Mg6Ni16Si7 [Fm-3m]
functional: r2SCAN meta-GGA
magnetic moment per atom: 0.00 Bohr magnetons per atom

MgInCrSe4 [Imma], neutral In vacancy
functional: r2SCAN meta-GGA
net moment change per monovacancy (ΔM_vac): 0.52 μB

Mn₆Ga₂₉ (011̄) [P1̄, no. 2]
functional: r2SCAN meta-GGA
remark: on the first side of (01−1), N next to Ga and Mn, H to Mn
ΔE‡_diss(NH₃*, r²SCAN): 1.14 eV
r2SCAN NH₃(g) dissociative chemisorption barrier: 0.24 eV
E_ads(dissociated NH₃, adjacent fragments, r2SCAN): -1.02 eV
E_TS for NH₃ dissociation in r2SCAN: 0.236 eV

GaSiSe [R3̄m, no. 166]
functional: DFT (PBEsol)
hydrogenic donor binding energy: 13.7 meV
a_B* of a hydrogen-like donor: 48.7 Å
static relative permittivity ε_r screening a point charge: 10.7

cubic hafnium oxide [Fm3̄m, no. 225]
functional: r2SCAN meta-GGA
formation energy per atom: -3.79 eV per atom
experimental value: HfO2 (phase not stated): formation enthalpy = -1114 kJ/mol (298 K)

CBTSe (BaCu₂SnSe₄) [Ama2, no. 40], (100)-oriented surface
functional: r2SCAN meta-GGA
remark: about 0.9 eV more on a face of like energy
E_vac − E_CBM (semilocal DFT): 2.98 eV
ionization potential (semilocal DFT): 3.81 eV

Cd₄ZnTe₅ [R3m, no. 160]
functional: r2SCAN+rVV10
density: 5.75 g/cm3
E_hull (compound itself excluded from the hull): 13 meV atom⁻¹
atomization energy per atom: 2.44 eV per atom

Zr₄Fe₄Ge₇ [I4/mmm, no. 139]
functional: r2SCAN meta-GGA
maximum local magnetic moment: 2.31 μB
saturation magnetisation μ_0M_s: 0.00 T
abs((N_↑ − N_↓)/(N_↑ + N_↓)) at E_F: 0.00 %
energetic preference for ferromagnetism over the lowest-lying alternative ordering: -42 meV per magnetic atom

WPd₇₂Si₂₃ [P1, no. 1]
functional: r2SCAN meta-GGA
density: 10.07 g/cm3
E_hull (compound itself excluded from the hull): 20 meV atom⁻¹
atomization energy per atom: 4.84 eV per atom
Fermi-level density of states: 0.25 per eV per atom

TiTaMo [C2/m]
functional: r2SCAN meta-GGA
density: 10.72 g/cm3
E_hull (compound itself excluded from the hull): 8 meV atom⁻¹
Fermi-level density of states: 0.91 per eV per atom

wurtzite gallium phosphide (213̄0) [P6₃mc, no. 186]
functional: r2SCAN meta-GGA
E_surf: 0.81 J m⁻²
experimental value: GaP (zinc-blende, F-43m): surface energy = 1.9 J/m² ((110) face)

ScAlCO [R-3m]
functional: G₀W₀@r2SCAN
calculated minimum direct band gap (G0W0+SOC): 2.85 eV
calculated offset of the smallest direct gap above the band gap in G0W0 with SOC: 1.31 eV

AgAlTe2 [I-42d]
functional: DD-RSH-CAM with spin-orbit coupling
calculated DD-RSH-CAM minimum direct gap minus fundamental gap: 0.00 eV

Zr₅C₄ [R3̄m, no. 166]
functional: DFT (PBEsol)
volume per atom: 14.2 A^3/atom

HoCoSi [P4/nmm], (001) surface, no spin
functional: r2SCAN meta-GGA
E_surf: 0.73 J m⁻²

Gd₆FeBi₂ [P6̄2m, no. 189]
functional: r2SCAN meta-GGA
bulk modulus K: 56 GPa

KSc₄Te₆ [Cmcm, no. 63]
functional: r2SCAN+rVV10
volume per atom: 29.3 A^3/atom

Y4Ni4Ga [C2/m]
functional: r2SCAN meta-GGA
shear modulus: 23 GPa
tensile modulus: 62 GPa

Pt₃Te₂ (111) [Cmcm, no. 63]
functional: r2SCAN meta-GGA
remark: perhaps lowered by a distortion
E_surf: 0.25 J m⁻²

NdNi₂Al₅ [Immm, no. 71]
functional: r2SCAN, from the Fermi surface
average plasma frequency: 4.97 eV

BeIn₂Se₄ [I4̄2m, no. 121]
functional: r2SCAN+rVV10
volume per atom: 25.7 A^3/atom

TaRuPd₂ [P4/mmm, no. 123]
functional: r2SCAN meta-GGA
volume per atom: 14.9 A^3/atom

dihafnium nitride (Hf₂N) [P3̄m1, no. 164], (011̄2)-oriented surface
functional: r2SCAN meta-GGA
work function Φ: 3.05 eV

Th3AsN3 [R-3]
functional: r2SCAN+rVV10
magnetic moment per atom: 0.00 Bohr magnetons per atom